First-principles data

AgCuMgSe2 in P2/c was studied in r2SCAN, where its mass density equals 5.273 g/cm^3, its average nearest-neighbor distance equals 2.439 Å, its a equals 4.946 Å, its lattice parameter b equals 6.566 Å, its length of lattice vector c equals 6.857 Å and its lattice angle β of the conventional cell equals 90.00 °.
Within PBEsol, Fe2MnNi3 in P4/mmm is found to have an electronic DOS in a window of about ±0.2 eV centered on the Fermi energy of 1.015 states/eV per atom, a spin polarization around the Fermi energy of -64.61 % and a largest local magnetic moment (spin contribution) of 3.338 Bohr magnetons.
TaCo2B2 in I4/mmm was studied in TASK, where its electronic DOS in a window of about ±0.2 eV centered on the Fermi energy equals 0.470 states/eV per atom.
CsRhSe2 in P-3m1 was studied in RPA@r2SCAN, where its ΔEf equals -0.81 eV per atom.